compound; space group; case; functional; remark; result
tetragonal LiNiP; P4/nmm; -; DFT (r2SCAN); -; "density of states within about 0.2 eV of the Fermi level 0.649 states/eV per atom; Drude plasma energy (mean over directions) 5.282 eV; Drude plasma energy (in the basal plane) 5.831 eV; Drude plasma energy (along c) 3.962 eV; resistivity times mean free path, ρλ (mean over directions) 8.505 10⁻¹⁶ Ω m²; resistivity times mean free path, ρλ (in the basal plane) 7.059 10⁻¹⁶ Ω m²"
B19 TiNi; Pmma; -; r2SCAN+rVV10; -; "density of states within about 0.2 eV of the Fermi level 0.855 states/eV per atom; mean Fermi velocity 3.004 10⁵ m/s"
rhombohedral LaLuSbTe; R3m; -; LDA (VWN); -; "density of states within about 0.2 eV of the Fermi level 0.446 states/eV per atom; mean Fermi velocity 5.792 10⁵ m/s"
tetragonal SrNiGeN; P4/nmm; -; hybrid DFT (HSE06); doubtful; density of states within about 0.2 eV of the Fermi level 0.161 states/eV per atom
tetragonal CuAgIn4; P4/mmm; -; DFT-PBEsol; -; density of states within about 0.2 eV of the Fermi level 0.357 states/eV per atom
rhombohedral BaIrF6; R-3m; -; v2-sregTM; -; "density of states within about 0.2 eV of the Fermi level 0.773 states/eV per atom; spin polarisation near the Fermi level -99.35 %; largest spin moment on one atom 0.707 μB"
cubic TiNiPtAl; F-43m; under 8 GPa; LDA (VWN); -; "density of states within about 0.2 eV of the Fermi level 0.834 states/eV per atom; mean Fermi velocity 2.927 10⁵ m/s"
tetragonal Y3Au2Si; P4/mmm; -; rev-vdW-DF2; -; density of states within about 0.2 eV of the Fermi level 0.705 states/eV per atom
SnP; I4mm; -; DFT-PBEsol; -; "density of states within about 0.2 eV of the Fermi level 0.248 states/eV per atom; mean Fermi velocity 13.65 10⁵ m/s; shear modulus (Hill average) 40.15 GPa; Young's modulus (Hill average) 100.6 GPa; elastic constant C11 167.3 GPa; elastic constant C12 65.91 GPa"
rhombohedral Zr3BN; R-3; constrained to the Zr3CN lattice; hybrid DFT (HSE06); -; density of states within about 0.2 eV of the Fermi level 0.470 states/eV per atom
trigonal ScZrN; P3m1; -; DFT-PBEsol; -; "density of states within about 0.2 eV of the Fermi level 0.657 states/eV per atom; mean Fermi velocity 2.505 10⁵ m/s; shear modulus (Hill average) 40.13 GPa; Young's modulus (Hill average) 108.6 GPa; elastic constant C11 274.6 GPa; elastic constant C12 44.21 GPa"
orthorhombic TiNb2Pt; Ama2; -; mBEEF; -; density of states within about 0.2 eV of the Fermi level 0.634 states/eV per atom
trigonal NbPt2S2Se4; P3m1; -; MVS; -; density of states within about 0.2 eV of the Fermi level 0.299 states/eV per atom
cubic V2MoRu; Fm-3m; -; WC; -; density of states within about 0.2 eV of the Fermi level 0.529 states/eV per atom
rhombohedral ScTiP2; R-3m; under 20 GPa; r2SCAN+D3(BJ); -; "density of states within about 0.2 eV of the Fermi level 0.420 states/eV per atom; mean Fermi velocity 5.235 10⁵ m/s"
rhombohedral NiSe; R-3m; constrained to the NiTe lattice; optB86b-vdW; -; "density of states within about 0.2 eV of the Fermi level 0.911 states/eV per atom; mean Fermi velocity 3.321 10⁵ m/s"
WCuNi2; I-4m2; on the lattice of WPtNi2; DFT (LDA); -; "density of states within about 0.2 eV of the Fermi level 0.985 states/eV per atom; mean Fermi velocity 2.139 10⁵ m/s; largest spin moment on one atom 0.000 μB"
ScNbMoGa; P4mm; -0.5% biaxial strain in the (110) plane; r2SCAN+rVV10; -; "density of states within about 0.2 eV of the Fermi level 0.660 states/eV per atom; mean Fermi velocity 3.323 10⁵ m/s; energy relative to the unstrained cell 0.593 meV/atom; mean in-plane stress, positive in tension -1.038 GPa"
tetragonal Hf2WIn; P4/mmm; -; LDA (VWN); -; "density of states within about 0.2 eV of the Fermi level 0.528 states/eV per atom; mean Fermi velocity 4.563 10⁵ m/s"
hexagonal SrPtAs; P63/mmc; -; DFT (LDA); -; density of states within about 0.2 eV of the Fermi level 0.679 states/eV per atom
Ru2RhAl3; Cmmm; -; OFR2; -; density of states within about 0.2 eV of the Fermi level 0.638 states/eV per atom
orthorhombic WZrO4; Imm2; constrained to the WMoO4 lattice; DFT-PBEsol; -; density of states within about 0.2 eV of the Fermi level 0.267 states/eV per atom
cubic K2SnTaO6; Fm-3m; -; MS2; -; density of states within about 0.2 eV of the Fermi level 0.503 states/eV per atom
orthorhombic GaAl2PAs2; Immm; -; r2SCAN+SOC; -; density of states within about 0.2 eV of the Fermi level 0.378 states/eV per atom
orthorhombic VMo; Cmmm; constrained to the VAl lattice; DFT (r2SCAN); -; "density of states within about 0.2 eV of the Fermi level 0.969 states/eV per atom; mean Fermi velocity 4.847 10⁵ m/s"
cubic Ir2AlGa; Fm-3m; constrained to the Ir2ZnGa lattice; DFT (r2SCAN); -; "density of states within about 0.2 eV of the Fermi level 0.383 states/eV per atom; mean Fermi velocity 3.736 10⁵ m/s; Drude plasma energy (mean over directions) 4.536 eV; resistivity times mean free path, ρλ (mean over directions) 21.09 10⁻¹⁶ Ω m²"
cubic InSnSb; F-43m; constrained to the InSnBi lattice; MS2; -; "density of states within about 0.2 eV of the Fermi level 0.451 states/eV per atom; mean Fermi velocity 6.772 10⁵ m/s"
MnCr2CuN; P4/mmm; -; PBEsol+SOC; doubtful; "density of states within about 0.2 eV of the Fermi level 1.056 states/eV per atom; largest spin moment on one atom 2.979 μB; largest orbital moment on one atom, in size 0.005 μB"
tetragonal SrHg3Ga; I4mm; uniaxial strain ∥ [100]: +1.5%, transverse dimensions constant; DFT-PBEsol; -; "density of states within about 0.2 eV of the Fermi level 0.429 states/eV per atom; energy relative to the unstrained cell 1.163 meV/atom; uniaxial stress, positive in tension 0.990 GPa"
tetragonal LuCo2BGe; I4mm; -; hybrid DFT (HSE06); -; density of states within about 0.2 eV of the Fermi level 0.282 states/eV per atom
Hg2PtCu3; P-3m1; -; hybrid DFT (HSE06); -; "density of states within about 0.2 eV of the Fermi level 0.246 states/eV per atom; elastic constant C11 193.1 GPa; elastic constant C12 114.1 GPa; elastic constant C13 79.94 GPa; elastic constant C33 207.2 GPa; elastic constant C44 20.99 GPa"
LuNi4Au; F-43m; -; DFT (LDA); -; density of states within about 0.2 eV of the Fermi level 1.029 states/eV per atom